First-principles data

GGA-PBEsol gives rhombohedral B2BaBiO7Sb in R3 an electron effective mass m* of 0.60 m₀.
r²SCAN gives tetragonal AlHfNbO6 in P4_2nm an electron effective mass m* of 1.31 m₀.
PBEsol+U+D3(BJ) gives Li5CuO4 in C2/m an electron effective mass m* of 1.11 m₀.
HISS gives monoclinic ordered CdSiAs1.5P0.5 in C2 an electron effective mass m* of 0.29 m₀.
r²SCAN gives monoclinic HfO6PbSr2 in P2_1/c an electron effective mass m* of 0.50 m₀.
r2SCAN+D3(BJ) gives a sheet of monoclinic bismuth sulfide bromide (BiSBr) in P2_1/m (3-layer slab) an electron effective mass m* of 0.27 m₀.
rev-vdW-DF2 gives monoclinic BiSb2ScSe3Te3 in Pm an electron effective mass m* of 0.26 m₀.
DFT-LDA predicts that a sheet of orthorhombic ordered GeS0.5Te0.5 in Pmc2_1 (1L) (remark: doubtful) has an electron effective mass m* of 0.19 m₀.
GGA-PBEsol gives tetragonal strontium orthogermanate (Sr2GeO4) in I4/mmm (remark: doubtful: it relaxed to a cell whose proportions differ from the given one's by over 8%) an electron effective mass m* of 0.40 m₀.
r2SCAN-L predicts that monoclinic As2BeMgP2Si2 in C2 has an electron effective mass m* of 0.39 m₀.
r2SCAN+D3(BJ) gives Sn2O3 in C2/m an electron effective mass m* of 0.36 m₀.
GGA-PBEsol gives orthorhombic C7HfSi6 in Imm2 an electron effective mass m* of 0.37 m₀.
r²SCAN predicts that monoclinic ordered Mg0.2Zn0.4Hg0.4S0.6Se0.4 in C2 has an electron effective mass m* of 0.13 m₀.
TASK predicts that tetragonal ordered In0.2Al0.8P0.2Sb0.8 in I-4 has an electron effective mass m* of 0.30 m₀.
MGGAC gives cubic As3B4P in P-43m an electron effective mass m* of 0.30 m₀.
GGA-PBEsol gives monoclinic BeCu2S4Sn in C2 (remark: doubtful: it relaxed to a cell whose proportions differ from the given one's by over 8%) an electron effective mass m* of 0.15 m₀.